When B_Si in ZrSi$_{2}$(021) (Si termination, depth 5.6 Å) (axes c < a < b) is calculated with RPBE on rescaled rev-vdW-DF2 geometries (remark: the same calculation in rev-vdW-DF2 missed its lab check on pure metals), the substitution energy (B taken from gaseous BH3 minus 3/2 H2, Si returned to solid Si) is -0.25 eV.